monoclinic HfO2 [P21/c], vacancy of O next to a vacancy of O, charge -1, spin 1/2, on the O site with 4 Hf at a mean 2.20 Å and the O site with 4 Hf at a mean 2.20 Å, about Ci symmetry, nucleus: Hf with 6 O at 2.04 to 2.26 Å, 3.32 Å from the atom with the most spin, mean of 2 alike
functional: HSE06
remark: hardly checked against measurements for such a metal; the orbital term is left out, and may be large; the isotropic part lacks core polarization
isotropic ¹⁷⁷Hf hyperfine coupling a: -13.1 MHz
axial ¹⁷⁷Hf hyperfine coupling b (A∥ = a + 2b): 2.88 MHz